Computed values

According to r2SCAN, Sc5Sb4Se [I4/m] has a shear modulus of 45 GPa and a Young's modulus E of 112 GPa.
At the r2SCAN+rVV10 level, MgAl2Te4 [Amm2, No. 38] shows a shear modulus of 16 GPa and a Young's modulus E of 41 GPa.
At the r2SCAN level, Cu4In2Sn [Cmcm, No. 63] shows a shear modulus of 46 GPa and a Young's modulus E of 120 GPa.
At the r2SCAN+U level, Cu2(NH3)4SO4 [I-4, No. 82] shows a shear modulus of 7 GPa and a Young's modulus E of 20 GPa.